First-principles data

According to r2SCAN meta-GGA, a Ge dopant on a Ga site (site 2 of 2) in Ga2CuRh4Cr (P4/mmm) (1 in 8) has a DOS within ~0.4 eV of EF of 0.488 states/eV per atom, a total spin moment per cell of 0.017 μ_B and a largest on-site spin moment of 2.739 μ_B.
According to r²SCAN+SOC, a neutral Au-on-Zr antisite defect in Zn3AuNiPtZr3 (P3) (27-atom cell) has a DOS within ~0.4 eV of EF of 0.557 states/eV per atom.
At the WC level, the (110) face of W3Nb (Fm-3m) (9.0 Å film) shows a DOS within ~0.2 eV of EF of 0.705 states/eV per atom.
According to MACE-MPA-0 (machine-learned potential), Rh6CoCuGa8 (I4/mmm) has an E_mix (ref. Rh3CoGa4 and Rh3CuGa4, both P4/mmm) of 4.819 meV per atom.